r2SCAN run on LaAgGa2Al [Imm2, No. 44] finished: enthalpy of formation = -0.54 eV/atom